{"formula": "cubic NaF(100)/orthorhombic Ca3AsN(100) junction", "xc": "r2SCAN+rVV10 with HSE06 band edges", "valence band offset of the film with respect to the substrate [eV]": -6.92, "conduction band offset of the film with respect to the substrate [eV]": 0.282}
{"formula": "Fm-3m Li2Te(111) on P63/mmc MoSe2(0001)", "xc": "r2SCAN+rVV10 with HSE06 band edges", "valence band offset of the film with respect to the substrate [eV]": 0.892, "conduction band offset of the film with respect to the substrate [eV]": 2.41}